r²SCAN+U+rVV10 fit to orders, mean field run on orthorhombic Fe₂VO₄ in Imma, transition: Curie finished: mean-field T_C from exchange constants fitted to the energies of magnetic configurations = 530 K
r²SCAN fit to orders, mean field run on orthorhombic KCrBr₃ in Pnma finished: mean-field T_C from exchange constants fitted to the energies of magnetic configurations = 346 K
r²SCAN fit to orders, mean field run on RbCr5Te4Se4 in C2/m finished: mean-field T_C from exchange constants fitted to the energies of magnetic configurations = 343 K
r²SCAN+U fit to orders, mean field run on cubic Rb₂NiVCl₆ in Fm3̄m, transition: Curie finished: mean-field T_C from exchange constants fitted to the energies of magnetic configurations = 140 K
r²SCAN+U fit to orders, mean field run on trigonal NiCoMnF₆ in P3̄1c, transition: Curie finished: mean-field T_C from exchange constants fitted to the energies of magnetic configurations = 125 K
r²SCAN+U fit to orders, mean field run on cubic Ac₂NiMnO₆ in Fm3̄m finished: mean-field T_C from exchange constants fitted to the energies of magnetic configurations = 531 K
r²SCAN+U fit to orders, mean field run on NiMnO(PO4) in C2/c, transition: Curie finished: mean-field T_C from exchange constants fitted to the energies of magnetic configurations = 143 K
r²SCAN+U fit to orders, mean field run on Rb3Cr4F12 in R-3m finished: mean-field T_C from exchange constants fitted to the energies of magnetic configurations = 193 K
r²SCAN+U fit to orders run on MnOF in P41212, transition: Curie finished: mean-field T_C from exchange constants fitted to the energies of magnetic configurations = 182 K, Curie-Weiss temperature from energy mapping = 182 K, magnon band width W_mag (fit to spin configurations) = 36 meV, D_sw (energy-mapping method) = 43 meV Å²
r²SCAN+U fit to orders, mean field run on tetragonal TiWO₄ in I4₁md, transition: Curie finished: mean-field T_C from exchange constants fitted to the energies of magnetic configurations = 228 K
r²SCAN+rVV10 fit to orders, mean field run on monoclinic CrMoO(PO₄) in C2/c, transition: Curie finished: mean-field T_C from exchange constants fitted to the energies of magnetic configurations = 1105 K
r²SCAN+U fit to orders, mean field run on orthorhombic CrVMoO₆ in Pmn2₁, transition: Curie finished: mean-field T_C from exchange constants fitted to the energies of magnetic configurations = 284 K
r²SCAN+U+rVV10 fit to orders, mean field run on monoclinic V₃O₅F in Pc finished: mean-field T_C from exchange constants fitted to the energies of magnetic configurations = 248 K
r²SCAN+U fit to orders, mean field run on tetragonal RbMnF₄ in P4/mbm, transition: Curie finished: mean-field T_C from exchange constants fitted to the energies of magnetic configurations = 231 K
r²SCAN+U fit to orders run on ilmenite-type NiMnO₃ in R3̄, transition: Curie finished: mean-field T_C from exchange constants fitted to the energies of magnetic configurations = 307 K, Curie-Weiss temperature from energy mapping = -181 K, magnon band width W_mag (fit to spin configurations) = 77 meV, D_sw (energy-mapping method) = 520 meV Å²
r²SCAN+U fit to orders run on MgMn3Fe8O16 in P-4m2, transition: Curie finished: mean-field T_C from exchange constants fitted to the energies of magnetic configurations = 667 K, Curie-Weiss temperature from energy mapping = -661 K, magnon band width W_mag (fit to spin configurations) = 112 meV, D_sw (energy-mapping method) = 226 meV Å²
r²SCAN+U fit to orders, mean field run on cubic Ba₂MnUO₆ in Fm3̄m finished: mean-field T_C from exchange constants fitted to the energies of magnetic configurations = 56 K
r²SCAN+U fit to orders, mean field run on V2F5 in C2/c finished: mean-field T_C from exchange constants fitted to the energies of magnetic configurations = 106 K
r²SCAN+U fit to orders, mean field run on rhombohedral NiMnF₆ in R3̄, transition: Curie finished: mean-field T_C from exchange constants fitted to the energies of magnetic configurations = 63 K
r²SCAN+rVV10 fit to orders, mean field run on rhombohedral CrGeTe₃ in R3̄ finished: mean-field T_C from exchange constants fitted to the energies of magnetic configurations = 224 K
r²SCAN+U fit to orders, mean field run on orthorhombic RbPdCrF₆ in Pnma finished: mean-field T_C from exchange constants fitted to the energies of magnetic configurations = 123 K
r²SCAN+U fit to orders, mean field run on spinel MnFe2O4 in Fd-3m, transition: Curie finished: mean-field T_C from exchange constants fitted to the energies of magnetic configurations = 716 K
r²SCAN+rVV10 fit to orders run on tetragonal V₃O₂F₄ in P4₁2₁2, transition: Curie finished: mean-field T_C from exchange constants fitted to the energies of magnetic configurations = 773 K, Curie-Weiss temperature from energy mapping = 772 K, magnon band width W_mag (fit to spin configurations) = 286 meV, D_sw (energy-mapping method) = 197 meV Å²
r²SCAN+U fit to orders, mean field run on VO₂(M) finished: mean-field T_C from exchange constants fitted to the energies of magnetic configurations = 295 K
r²SCAN+rVV10 fit to orders, mean field run on rhombohedral CrI₃ in R3̄ finished: mean-field T_C from exchange constants fitted to the energies of magnetic configurations = 120 K
r²SCAN+U fit to orders, mean field run on orthorhombic CrOCl in Pmmn, transition: Curie finished: mean-field T_C from exchange constants fitted to the energies of magnetic configurations = 131 K
r²SCAN+U fit to orders, mean field run on trigonal MnF₃ in P312, transition: Curie finished: mean-field T_C from exchange constants fitted to the energies of magnetic configurations = 380 K
r²SCAN+U fit to orders, mean field run on KMnF6 in C2/m finished: mean-field T_C from exchange constants fitted to the energies of magnetic configurations = 43 K
r²SCAN+rVV10 fit to orders, mean field run on MnCrTe2I in Pnma, transition: Curie finished: mean-field T_C from exchange constants fitted to the energies of magnetic configurations = 480 K
r²SCAN+U fit to orders, mean field run on triclinic LuMgV₂O₆ in P1 finished: mean-field T_C from exchange constants fitted to the energies of magnetic configurations = 161 K
r²SCAN+rVV10 fit to orders, mean field run on LiCrVF6 in P-31c, transition: Curie finished: mean-field T_C from exchange constants fitted to the energies of magnetic configurations = 183 K
r²SCAN+U fit to orders, mean field run on monoclinic Cr₃MoO₈ in P2, transition: Curie finished: mean-field T_C from exchange constants fitted to the energies of magnetic configurations = 464 K